DFT results

formula & symmetry & case & theory & result \\
\hline
KMgBiI6 & P312 & +0.5% biaxial strain in the (0001) plane & PET-OMAD-S (machine-learned potential) & average volume per atom 42.8 Å³ per atom \\
Ru2CoPt4Cu & #123 & - & PET-OMat-S (machine-learned potential) & compression modulus 226 GPa \\